surface reaction CCCHCCHCC_ads → CCHCCHCC_ads + C_ads over Ru(10-15) by rev-vdW-DF2 (remark: this method missed its lab check; the barrier may be too low, as DFT didn't follow the whole path) => E_a from the adsorbed reactant 1.23 eV
MoO2Cl2 adsorbed on Si-terminated tetragonal MoSi2(112) by RPBE//rev-vdW-DF2 (remark: the same calculation in rev-vdW-DF2 missed its lab check; some starts fell apart, so it may be short-lived) => adsorption energy ΔE_ads (exothermic negative) -1.40 eV, reaction energy to form it from solid molybdenum and gaseous HCl, H₂O and H₂ -2.14 eV
amorphous HfO2 with 6.7 OH per nm², SiH4 adsorbed, 1.19 nm² cell, gas at 10 Pa by transition-state theory on rev-vdW-DF2//r2SCAN+rVV10 (remark: not checked against measurements; one patch of a glass that a learned potential made) => log10 θ_mol,eq (fractional, non-reactive) at 250 °C -7.6
clean W(110) surface, reaction [C6H17NSi2]H* + Hf(NMe2)4 → [C6H17NSi2]Hf(NMe2)3* + HNMe2 (Hf(NMe2)4 = tetrakis(dimethylamido)hafnium) at a full inhibitor layer of hexamethyldisilazane (bound by SiMe3(NHSiMe3) → Si2C6H18N* + ½ H2; 2.0 per nm²), 1.48 nm² slab cell, gas phase at 10 Pa by transition-state theory on r2SCAN+rVV10 (remark: not checked against measurements; with estimated vibrations) => log10 of the site-normalized net reaction rate in s⁻¹ at 150 °C, with competing channels neglected -6.9, log10 of the site-normalized net reaction rate in s⁻¹ at 250 °C, with competing channels neglected -6.9, log10 of the site-normalized net reaction rate in s⁻¹ at 350 °C, with competing channels neglected -6.8